First-principles data

[PBEsol] TiWMo₂Si₈ in P4/mmm, Fe substitutional on Mo, 1 of 8 replaced: substitution energy E_sub = 1.21 eV
[HSE06] Ta₂Nb₄As₃P₃ in Cm, W substitutional on Nb (site 1 of 4), 1 of 12 replaced: substitution energy E_sub = 1.55 eV
[PBEsol] Nb₅Se₄ in I4/m, Ga substitutional on Nb (7-fold site), 1 of 15 replaced: substitution energy E_sub = 1.74 eV
[MACE-MPA-0 (machine-learned potential)] Li2MgCdBi2 in P-4m2, Ag substituting for Mg, 1 in 4: substitution energy E_sub = 0.61 eV
[optB88-vdW] Fe₄GaAl₃ in Pmmm, Os substitutional on Fe (next to 8 Al), 1 of 16 replaced (remark: doubtful: it includes the strain energy of another functional's geometry): substitution energy E_sub = 0.02 eV
[HSE06] cubic TiAl₃, vanadium substitutional on Ti, 1 of 8 replaced: substitution energy E_sub = 1.00 eV
[r2SCAN] TaMoN in P4/nmm, Pt substitutional on Mo, 1 of 8 replaced: substitution energy E_sub = 0.97 eV
[rev-vdW-DF2] Mg₅PdZn₂ in Fmmm, Ni substitutional on Pd, 1 of 4 replaced (remark: doubtful: it includes the strain energy of another functional's geometry): substitution energy E_sub = 1.40 eV
[TM] LaFeIrSi2 in I-4m2, Ca substituting for La, 1 in 5 (remark: doubtful: it includes the strain energy of another functional's geometry): substitution energy E_sub = 0.92 eV
[LDA] In₇GaP₆Sb₂ in Cm, Hg substitutional on In (site 4 of 5), 1 of 14 replaced (remark: doubtful: it includes the strain energy of another functional's geometry): substitution energy E_sub = 0.96 eV
[HSE06] La₃Cu in Pnma, Lu substitutional on La (15-fold site), 1 of 24 replaced: substitution energy E_sub = 0.00 eV
[WC] V₅BGe₃ in P6₃/mcm, Cr substitutional on vanadium (8-fold site), 1 of 20 replaced (remark: doubtful: it includes the strain energy of another functional's geometry): substitution energy E_sub = 0.73 eV